| Formula | Space group | Method | Result |
|---|---|---|---|
| Ti2TaHg2N2 | P-3m1 | a learned potential, on a structure that the potential relaxed and DFT didn't | volume by a learned potential, on a structure that it relaxed and DFT didn't 14.26 Å³ per atom; formation energy by a learned potential, on a structure that it relaxed and DFT didn't -1.002 eV per atom; energy above rivals by a learned potential, on a structure that it relaxed and DFT didn't 42 meV per atom |
| Mo3Zr2C5 | Cmcm | r2SCAN | density 7.86 g/cm³; energy above competing phases 77 meV/atom; cohesive energy 7.05 eV/atom; states at Fermi level 0.26 per eV per atom |